Computed values

We ran r²SCAN on HSE06 geometries on Ga on Mg's site next to Na on Mg's site in MgO in Fm-3m (charge -1, spin 1/2, about C2v symmetry, nucleus: Mg with 6 O at 2.03 to 2.12 Å, 4.31 Å from the atom with the most spin, mean of 2 alike) (remark: this charge is never the stable one; the isotropic part lacks core polarization) and found that its isotropic ²⁵Mg hyperfine coupling a is -7.43 MHz and its axial ²⁵Mg hyperfine coupling b (A∥ = a + 2b) is -0.33 MHz.
When a hafnium–magnesium defect pair (Hf_{Al}–Mg_{Al}) in corundum (alumina) (charge +1, spin 1/2, about C1 symmetry, nucleus: Mg with 6 O at 1.89 to 2.36 Å, part of the defect, 2.36 Å from the atom with the most spin) is calculated with HSE06 (remark: the isotropic part lacks core polarization), the isotropic ²⁵Mg hyperfine coupling a is 2.02 MHz and the axial ²⁵Mg hyperfine coupling b (A∥ = a + 2b) is -0.40 MHz.
We ran HSE06 on a carbon–magnesium defect pair (C_{Si}–Mg_{Si}) in 4H-silicon carbide (4H polytype, charge +1, spin 3/2, on the hexagonal site of Si and the quasi-cubic site of Si, about Cs symmetry, nucleus: Mg with 4 C at 2.13 to 2.24 Å, part of the defect, 3.02 Å from the atom with the most spin) (remark: the isotropic part lacks core polarization) and found that its isotropic ²⁵Mg hyperfine coupling a is 8.78 MHz and its axial ²⁵Mg hyperfine coupling b (A∥ = a + 2b) is 0.92 MHz.